Q: What does DFT-PBEsol give for Si(Ge) (4-fold site) in Ca2CuZn4Ge3 (C222, no. 21) (sublattice concentration 1/9)?
A: The D(E) averaged from about 0.4 eV below to about 0.4 eV above E_F is 0.260 states/eV per atom.